Computed values

LC-ωPBE-D3(BJ)/SMD//B3LYP-D4 run on aqueous reaction of the F⁻ ion with B(OH)₂-OSi(OH)₃ (a cluster representing borosilicate glass) that breaks the B-O bond, 1 further explicit water, etchant at 1 mol/L, associative path (remark: this method missed its lab check; with so few waters the barrier may be far off) finished: ΔG‡ at 25 °C (maximum rise in G from the reactants or any prior minimum) = 84.3 kJ mol⁻¹, decadic logarithm of the Eyring–Polanyi rate per bond in s⁻¹ at 25 °C with etchant at 1 mol dm⁻³ = -2.0
PBEsol run on Bi diffusion along the coincidence interface of Cu(111) with Ti-terminated TiN(111), matched at 4:3 surface cells, rotated by 30°, TiN strained by -2.4% and -2.4% (remark: the same calculation in r2SCAN missed its lab check; an idealized interface) finished: migration energy of the Bi–vacancy pair on Cu sites along [1̄01] = 0.81 eV, migration energy of the Bi–vacancy pair on Cu sites along [12̄1] = 0.81 eV
DD-r2SCAN run on wurtzite AlN in P63mc, Ag on Al's site, net spin 1 μB at charge -1 and 0 μB at charge -2 (remark: the carrier changes its orbital on the way; from an extrapolated curve; such barriers missed their lab check, and real ones can be far lower) finished: classical hole-capture energy barrier from the crossing of the configuration-coordinate curves, initial charge -2 = 1.62 eV
ωB97M-V with measured sublimation enthalpies and rev-vdW-DF2's formation energy of the solid run on the reaction Ni(CH2CHCH2)Cp(g) + 5/2 SiH2Cl2(g) → NiSi2(s) + CpH(g) + 1/2 SiCl2(g) + 3/2 C2H2(g) + H2(g) + 4 HCl(g) (remark: this method missed its lab check) finished: reaction enthalpy at 298 K = 4.54 eV
r2SCAN+rVV10 on rescaled r2SCAN geometries run on TiAlN2 in I41/amd, C trapped at a vacancy of N, C next to 3 Al and 3 Ti, including the vacancy's formation, C taken from CH4 with release of H2, removed N referred to the pure element (remark: not checked against measurements) finished: dissolution energy neglecting zero-point vibrations = 3.46 eV, solution energy E_sol with r²SCAN ZPE = 2.92 eV
r2SCAN ΔSCF run on non-crystalline In-Ga oxide of metal composition In:Ga = 2:1, Ga atom (neighbours O at 1.83, 1.87, 1.88 and 1.88 Å; nearest metal In at 3.07 Å; 2.28 Å from the defect) at an O vacancy (charge +2; the missing O was bonded to 2 In and 2 Ga; nearest metals Ga at 2.3 Å, Ga at 2.3 Å, In at 2.4 Å, In at 2.4 Å and In at 3.6 Å) (remark: not checked against measurements; a learned potential made the glass; without the cell's charged background, about 0.2 eV higher per unit of positive charge) finished: Ga 2p XPS binding energy shift vs. the mean over Ga atoms in the defect-free film = 0.54 eV
DD-r2SCAN run on alpha-quartz silicon dioxide in P3₂21, no. 154, boron–germanium complex (B_Si–Ge_Si), net spin 1 μB at charge -2 and 0 μB at charge -3, in a metastable form at charge -3 (remark: one charge is never the lowest (negative U); the pair isn't bound at some charges; an unsure charge correction; one vibration describes it poorly; such values missed their lab check) finished: Huang-Rhys parameter for charge state -2, from the relaxed geometry of charge state -3 = 45, energy of the effective phonon mode at charge -2, 1D configuration coordinate for the -2/-3 transition = 45 meV, Huang-Rhys parameter for charge state -3, from the relaxed geometry of charge state -2 = 37, energy of the effective phonon mode at charge -3, 1D configuration coordinate for the -2/-3 transition = 66 meV, emission FWHM at 0 K for hole capture in charge state -3 = 0.58 eV
PBEsol ΔSCF on r2SCAN+rVV10 geometries run on bare (010) β-Ga₂O₃, C atom (in C4H10Ga; bonded to 2 H, C and Ga; C-C 1.53 Å, C-Ga 1.98 Å) of reacted GaEt3 (split into C4H10Ga (on O) and C2H5 (on Ga)), coverage 0.73 per nm² (remark: not checked against measurements; the surface is metastable, as it has a lower form; other products may be lower) finished: ΔEB(C 1s) vs. C bonded to 2 H, C and Ga in the free GaEt3 molecule = 0.64 eV